ZrIr [Cmcm], (001) top surface, current in that plane and perpendicular to [100], single crystal with fully diffuse surfaces by r²SCAN + a Boltzmann size-effect model (remark: not checked against measurements; its bulk resistivity comes from a calculation that missed its lab check) → thin-film resistivity at 295 K and 5 nm thickness 97.8 μΩ·cm, thin-film resistivity at 295 K and 10 nm thickness 71.4 μΩ·cm, thin-film resistivity at 295 K and 20 nm thickness 56.9 μΩ·cm
amorphous In-Ga-O with In:Ga = 1:1, O atom (neighbours Ga at 1.79 Å (which has 4 O), Ga at 1.89 Å (3 O), Ga at 2.00 Å (5 O); 2.77 Å from the defect) at an O vacancy holding one H (charge +1; as H on metal; the missing O was bonded to 2 In and 2 Ga; nearest metals In at 2.2 Å, Ga at 2.4 Å, Ga at 2.4 Å, In at 2.8 Å and Ga at 3.4 Å) by LAK on r²SCAN geometries (remark: such values missed their lab check; a learned potential made the glass) → C_Q(¹⁷O) 5.70 MHz, electric-field-gradient (EFG) asymmetry η 0.63